DFT results

We ran PBEsol on HSE06 geometries on an As dopant on an Al site in wurtzite aluminum nitride (charge -1, spin 1/2, about Cs symmetry, nucleus: As with 2 N at 1.95 Å, part of the defect and with the most spin) (remark: this charge is never the stable one; the isotropic part lacks core polarization; in a test radical the isotropic part was over 25% off the all-electron value) and found that its isotropic ⁷⁵As hyperfine coupling a is 122 MHz and its axial ⁷⁵As hyperfine coupling b (A∥ = a + 2b) is 180 MHz.
When P diffusion in bulk fcc Cu is calculated with r2SCAN meta-GGA (remark: this method missed its lab check), the migration barrier of the pair of substitutional P and a vacancy on Cu sites is 0.62 eV and the migration barrier of the P interstitial or interstitialcy is 0.63 eV.
When the 96 O atoms in InGaZnO4 (amorphous, quench rate = 3 K/ps) (quenched sample no. 4, free of defects) is calculated with r²SCAN with semicore states (remark: such values missed their lab check; a learned potential made the glass), the mean size of the quadrupole coupling C_Q of ¹⁷O (over all) is 3.59 MHz, the mean size of the quadrupole coupling C_Q of ¹⁷O (over the 44 bonded to 3 metals) is 4.84 MHz and the mean size of the quadrupole coupling C_Q of ¹⁷O (over the 51 bonded to 4 metals) is 2.53 MHz.
When MoSn2 (space group P6222) (r2SCAN structure) is calculated with HSE06 + Boltzmann transport with a constant mean free path (remark: the same calculation in r2SCAN missed its lab check; so anisotropic that a polycrystal's value can lie far from the mean), the ordinary weak-field Hall coefficient at 295 K (negative if electron-like) (field along a) is 14.0 ×10⁻¹⁰ m³/C, the ordinary weak-field Hall coefficient at 295 K (negative if electron-like) (field along c) is -12.2 ×10⁻¹⁰ m³/C and the ordinary weak-field Hall coefficient at 295 K (negative if electron-like) (averaged over directions) is 5.26 ×10⁻¹⁰ m³/C.